| Crystal | Symmetry | System | Theory | Calculated occupied-unoccupied gap [eV] |
|---|---|---|---|---|
| Ge$_3$Si | P2/m | In$_\text{Ge}$ (next to 3 Ge and 1 Si), 1/24 substitution | DFT (r2SCAN) | 0.000 |